Calculated properties

formula	space group	system	functional	remark	result	measured
InAlSc2	Fm-3m	-	HISS	-	lowest ω_opt(Γ) (< 0 if imaginary) 177.0 cm^-1	-
InTlNa2F6	R3	[0001]–[11-20] shear strain: +4.5%	HSE06	-	computed band gap Eg 5.23 eV	-
PtCrZr2	Cmmm	-	PBEsol	doubtful: it relaxed to a cell whose proportions differ from the given one's by over 8%	density of states N(E) averaged over approximately EF ± 0.4 eV 0.803 states/eV per atom; spin polarization around the Fermi energy -18.55 %; highest spin moment of any atom 0.572 Bohr magnetons	-
In6N5P	P31m	-	r2SCAN	-	formation energy per atom -0.08 eV atom⁻¹	-
CoAuS2	P63/mmc	-	PBEsol	-	C33 373.7 GPa; C44 25.43 GPa; Poisson's ratio (Hill) 0.340; isotropic aggregate VP 4.778 km/s; polycrystalline transverse sound velocity 2.354 km/s; Debye temperature ΘD from the average sound velocity 310.6 K	-
CaMg3O4	Pmmm	-	r2SCAN	-	lowest ω_opt(Γ) (< 0 if imaginary) 138.7 cm^-1; mean κ_lat (T = 300 K) 10.20 W m-1 K-1; lattice thermal conductivity (κxx + κyy + κzz)/3 at 300 K with one isotope per element 10.31 W m-1 K-1	-
RhKTe2	R-3m	-	r2SCAN	-	formation energy per atom -0.74 eV atom⁻¹	-
Si	C2/m	at 0.5 GPa	PBEsol	-	lowest ω_opt(Γ) (< 0 if imaginary) 67.95 cm^-1; mean κ_lat (T = 300 K) 46.93 W m-1 K-1; lattice thermal conductivity (κxx + κyy + κzz)/3 at 300 K with one isotope per element 48.34 W m-1 K-1	Si (diamond, Fd-3m) at ambient pressure: thermal conductivity = 1.57 W/(cm K)
Nb4Pt	C2/m	-	HSE06	-	volume 17.0 A^3/atom	-
Zn2HgCdS4	Cm	uniaxial strain ε = -1.5% along [010]	Stillinger-Weber (force field)	-	strain energy per atom 1.532 meV atom⁻¹; uniaxial stress (+ tensile, − compressive) -1.411 GPa	-
Ge2S3	C2/m	-	LDA	-	bulk modulus 49 GPa	-
AlInMgO4	R3m	-	LDA	doubtful: it includes the strain energy of another functional's geometry	formation energy per atom -2.79 eV atom⁻¹	-
Hf2Zr3Rh	R-3m	-	r2SCAN	-	volume 21.3 A^3/atom	-
HgSe	P42/mnm	-	PBEsol	-	formation energy per atom -0.17 eV atom⁻¹	HgSe (α, F-43m): formation enthalpy = -58 kJ/mol (298 K, average of high-temperature measurements, third law vapour pressure)
Ni2MoW	Pm	-	r2SCAN	-	formation energy per atom 0.03 eV atom⁻¹	-
BiSr2I	R-3m	-	r2SCAN	-	formation energy per atom -1.54 eV atom⁻¹	-
Hf2ZrSSe5	P3m1	at 1.5 GPa	HSE06	-	computed band gap Eg 0.98 eV	-
MgY3N	Pm-3m	-1.5% biaxial strain in the (001) plane	PET-OMAD-S (machine-learned potential)	-	strain energy per atom 4.787 meV atom⁻¹; mean in-plane stress (negative in compression) -2.429 GPa	-
NaLiTa2S4	P-3m1	-	r2SCAN	-	computed minimum direct band gap 1.700 eV	-
LiTaO2	P63/mmc	-	PBEsol	-	orientationally averaged effective hole mass (harmonic average) 0.652 m_0; VRH shear modulus G 113.9 GPa; Hill-averaged Young's modulus 279.7 GPa; C11 478.5 GPa; C12 119.0 GPa	-
BaLaS2F	P4/nmm	-0.5% biaxial strain in the (100) plane	HSE06	-	lowest ω_opt(Γ) (< 0 if imaginary) 11.92 cm^-1	-
AgCuCa10	I4/mmm	+2.4% biaxial strain parallel to (110)	r2SCAN	-	volume 37.5 A^3/atom	-
FeNaS3	R-3	-	r2SCAN	-	VRH shear modulus G 11.71 GPa; Hill-averaged Young's modulus 32.25 GPa; C11 91.22 GPa; C12 67.69 GPa; C13 21.45 GPa; C33 43.80 GPa	-
ZnNaRbS2	C2/c	-	optPBE-vdW	-	volume 26.0 A^3/atom	-